Simulation summary

At the vdW-DF-cx level, Pb2ZrSnO6 in P4/mmm (remark: doubtful) shows a hole eff. mass (directional harmonic avg.) of 0.509 m₀.
At the PBE+D3(BJ) level, SnSSe in Cm (+2% [010] uniaxial strain) shows a hole eff. mass (directional harmonic avg.) of 0.766 m₀.